bare β-Ga2O3(010), surface Ga atom (bonded to 4 O, and to Cl of the adsorbate; 0.3 Å below the adsorbate-free surface's top heavy atom) beside reacted ZrCl4 (split into Cl3Zr (on Ga and O) and Cl (on Ga)), coverage 0.73 per nm² by PBEsol ΔSCF on r²SCAN+rVV10 geometries (remark: its lab check passed, but had no case like this; the surface is metastable, as it has a lower form; other products may be lower) => Ga 2p3/2 BE shift from the substrate signal 0.14 eV
clean GaN(10-10), surface Ga atom (bonded to 3 N, and to 2 F of the adsorbate; level with the adsorbate-free surface's top heavy atom) beside intact adsorbed MoF6, coverage 1.01 per nm² by PBEsol ΔSCF on r²SCAN+rVV10 geometries (remark: its lab check passed, but had no case like this) => Ga 2p3/2 BE shift from the substrate signal 1.10 eV